Task: estimate the DFT (PBEsol) result for hexagonal O4SnTi in P63mc.
Answer: calculated lowest direct bandgap 3.893 eV